Calculated properties

r2SCAN+U predicts that monoclinic Ag3FeCl2F6 (#12) has a number of 2p electrons per fluorine atom in filled states of 5.7 and a centre of gravity of the occupied F 2p states with respect to the Fermi energy of -3.48 eV.